When the reaction Co(iPr-amd)2(g) + 12 Zn(C2H5)2(g) → Co(s) + 12 Zn(g) + 30 C2H4(g) + 4 HCN(g) + 15 H2(g) (iPr-amd: N,N'-diisopropylacetamidinate) is calculated with rev-vdW-DF2 (remark: this method missed its lab check, putting depositions too far uphill), the reaction energy without zero-point or thermal corrections is 36.49 eV, the reaction Gibbs energy at 200 °C with all gaseous species at partial pressures of 1 bar is 1.31 eV, the reaction Gibbs energy at 300 °C with all gaseous species at partial pressures of 1 bar is -5.00 eV and the reaction Gibbs energy at 400 °C with all gaseous species at partial pressures of 1 bar is -11.29 eV.

We ran r2SCAN+rVV10//rev-vdW-DF2 on the reaction Ti(N(CH3)2)3Cp(g) + 4 SiH2I2(g) → TiSi2(s) + CpH(g) + 2 SiI4(g) + 3 CH3NCH2(g) + 5 H2(g) (remark: this method missed its lab check, putting depositions too far uphill) and found that its reaction energy without zero-point or thermal corrections is 4.64 eV, its reaction Gibbs energy at 200 °C with all gaseous species at partial pressures of 1 bar is 0.52 eV, its reaction Gibbs energy at 300 °C with all gaseous species at partial pressures of 1 bar is -0.21 eV and its reaction Gibbs energy at 400 °C with all gaseous species at partial pressures of 1 bar is -0.95 eV.

When the reaction Sc(Me-amd)Cp2(g) + 3 AlH3(N(CH3)3)(g) → Al3Sc(s) + 30/11 CpH(g) + 24/11 N(CH3)3(g) + 31/11 HCN(g) + 89/11 H2(g) (Me-amd: N,N'-dimethylacetamidinate) is calculated with RPBE//rev-vdW-DF2 (remark: this method missed its lab check, putting depositions too far uphill), the reaction energy without zero-point or thermal corrections is 6.70 eV, the reaction Gibbs energy at 200 °C with all gaseous species at partial pressures of 1 bar is -2.02 eV, the reaction Gibbs energy at 300 °C with all gaseous species at partial pressures of 1 bar is -3.56 eV and the reaction Gibbs energy at 400 °C with all gaseous species at partial pressures of 1 bar is -5.11 eV.

We ran r2SCAN+rVV10//rev-vdW-DF2 on the reaction 5 Ti(CH3CH(CH3)O)4(g) + 3 SiH3CH3(g) → Ti5Si3(s) + 20 CH3C(CH3)O(g) + 3/2 C2H4(g) + 16 H2(g) (remark: this method missed its lab check, putting depositions too far uphill) and found that its reaction energy without zero-point or thermal corrections is 35.21 eV, its reaction Gibbs energy at 200 °C with all gaseous species at partial pressures of 1 bar is 10.24 eV, its reaction Gibbs energy at 300 °C with all gaseous species at partial pressures of 1 bar is 5.86 eV and its reaction Gibbs energy at 400 °C with all gaseous species at partial pressures of 1 bar is 1.48 eV.

We ran r2SCAN+rVV10//rev-vdW-DF2 on Ni(s) formation from Ni(CH$_{2}$CHCH$_{2}$)$_{2}$(g) and 6 O$_{2}$(g) with 6 CO$_{2}$(g) and 5 H$_{2}$(g) as by-products (remark: this method missed its lab check, putting depositions too far uphill) and found that its reaction energy without zero-point or thermal corrections is -23.93 eV, its reaction Gibbs energy at 200 °C with all gaseous species at partial pressures of 1 bar is -26.55 eV, its reaction Gibbs energy at 300 °C with all gaseous species at partial pressures of 1 bar is -26.96 eV and its reaction Gibbs energy at 400 °C with all gaseous species at partial pressures of 1 bar is -27.39 eV.

When the overall reaction Mo(C$_{6}$H$_{6}$)$_{2}$(g) + (2/3) Si$_{3}$H$_{8}$(g) = MoSi$_{2}$(s) + 2 C$_{6}$H$_{6}$(g) + (8/3) H$_{2}$(g) is calculated with optB88-vdW//rev-vdW-DF2 (remark: this method missed its lab check, putting depositions too far uphill), the reaction energy without zero-point or thermal corrections is -3.08 eV, the reaction Gibbs energy at 200 °C with all gaseous species at partial pressures of 1 bar is -4.77 eV, the reaction Gibbs energy at 300 °C with all gaseous species at partial pressures of 1 bar is -5.10 eV and the reaction Gibbs energy at 400 °C with all gaseous species at partial pressures of 1 bar is -5.43 eV.

We ran RPBE//rev-vdW-DF2 on the reaction Mo(CH2CHCHCH2)3(g) + 3 H2(g) → Mo(s) + 6 C2H4(g) (remark: this method missed its lab check, putting depositions too far uphill) and found that its reaction energy without zero-point or thermal corrections is -1.33 eV, its reaction Gibbs energy at 200 °C with all gaseous species at partial pressures of 1 bar is -3.35 eV, its reaction Gibbs energy at 300 °C with all gaseous species at partial pressures of 1 bar is -3.82 eV and its reaction Gibbs energy at 400 °C with all gaseous species at partial pressures of 1 bar is -4.27 eV.

We ran optB88-vdW//rev-vdW-DF2 on the reaction 1/2 [ScCl3]2(g) + 4 SiH4(g) → ScSi(s) + 3 SiH3Cl(g) + 7/2 H2(g) (remark: this method missed its lab check, putting depositions too far uphill) and found that its reaction energy without zero-point or thermal corrections is 1.37 eV, its reaction Gibbs energy at 200 °C with all gaseous species at partial pressures of 1 bar is 0.28 eV, its reaction Gibbs energy at 300 °C with all gaseous species at partial pressures of 1 bar is 0.07 eV and its reaction Gibbs energy at 400 °C with all gaseous species at partial pressures of 1 bar is -0.15 eV.

When the reaction W((CH3)3CN)2(N(CH3)2)2(g) + 6 (CH3)3CNH2(g) → W(s) + 12 CH3CH2CH3(g) + 5 N2(g) is calculated with optB88-vdW//rev-vdW-DF2 (remark: this method missed its lab check, putting depositions too far uphill), the reaction energy without zero-point or thermal corrections is -1.51 eV, the reaction Gibbs energy at 200 °C with all gaseous species at partial pressures of 1 bar is -9.70 eV, the reaction Gibbs energy at 300 °C with all gaseous species at partial pressures of 1 bar is -11.23 eV and the reaction Gibbs energy at 400 °C with all gaseous species at partial pressures of 1 bar is -12.74 eV.

When the reaction TiCpCl3(g) + 2 SiHCl3(g) + 2 H2(g) → TiSi(s) + SiCl4(g) + CpH(g) + 5 HCl(g) is calculated with RPBE//rev-vdW-DF2 (remark: this method missed its lab check, putting depositions too far uphill), the reaction energy without zero-point or thermal corrections is 4.45 eV, the reaction Gibbs energy at 200 °C with all gaseous species at partial pressures of 1 bar is 3.19 eV, the reaction Gibbs energy at 300 °C with all gaseous species at partial pressures of 1 bar is 2.92 eV and the reaction Gibbs energy at 400 °C with all gaseous species at partial pressures of 1 bar is 2.67 eV.

When the reaction Rh(hfac)(CO)2(g) + 7/4 O3(g) → Rh(s) + 5/4 CF4(g) + 23/4 CO(g) + 7/4 O2(g) + HF(g) (hfac: hexafluoroacetylacetonate) is calculated with r2SCAN+rVV10//rev-vdW-DF2 (remark: this method missed its lab check, putting depositions too far uphill), the reaction energy without zero-point or thermal corrections is -2.11 eV, the reaction Gibbs energy at 200 °C with all gaseous species at partial pressures of 1 bar is -7.65 eV, the reaction Gibbs energy at 300 °C with all gaseous species at partial pressures of 1 bar is -8.71 eV and the reaction Gibbs energy at 400 °C with all gaseous species at partial pressures of 1 bar is -9.76 eV.

When the reaction Pt(CH$_{3}$)$_{2}$(CO)$_{2}$(g) + HCHO(g) → Pt(s) + 3 CO(g) + 2 CH$_{4}$(g) is calculated with RPBE//rev-vdW-DF2 (remark: this method missed its lab check, putting depositions too far uphill), the reaction energy without zero-point or thermal corrections is -0.35 eV, the reaction Gibbs energy at 200 °C with all gaseous species at partial pressures of 1 bar is -2.26 eV, the reaction Gibbs energy at 300 °C with all gaseous species at partial pressures of 1 bar is -2.63 eV and the reaction Gibbs energy at 400 °C with all gaseous species at partial pressures of 1 bar is -2.99 eV.

We ran rev-vdW-DF2 on the reaction ZrCp2Cl2(g) + 5 SiHCl3(g) + 5 H2(g) → ZrSi2(s) + 3 SiCl4(g) + 5 C2H4(g) + 5 HCl(g) (remark: this method missed its lab check, putting depositions too far uphill) and found that its reaction energy without zero-point or thermal corrections is 5.42 eV, its reaction Gibbs energy at 200 °C with all gaseous species at partial pressures of 1 bar is 4.18 eV, its reaction Gibbs energy at 300 °C with all gaseous species at partial pressures of 1 bar is 3.81 eV and its reaction Gibbs energy at 400 °C with all gaseous species at partial pressures of 1 bar is 3.46 eV.